1. Ni6AsTe2 in I4mm: r²SCAN volume 14.5 Å³/atom
2. TlSrO2Br in P21/m: r2SCAN+rVV10 volume 24.3 Å³/atom